First-principles data

N_O near the a-HfO2/a-In2O3 interface, 5.5 Å from interface 1 on the amorphous In2O3 side / TASK (remark: one site in one model; shallow levels aren't counted; includes a wider rearrangement of the stack; a more oxidized form may be more stable) / thermodynamically stable charge state for all Fermi levels in the gap of amorphous In2O3 5 e